Task: estimate the DFT (PBEsol) result for VRuIrGa (F-43m).
Answer: Debye temperature (elastic) 341.5 K

Q: What does PET-OMAD-S (machine-learned potential) give for V₂AlC (vanadium aluminum carbide) (R3m, No. 160)?
A: The Debye temperature (elastic) is 708.7 K.
Measurements on V2AlC (211 MAX phase, P63/mmc) find a Debye temperature of 696 K (from elastic constants).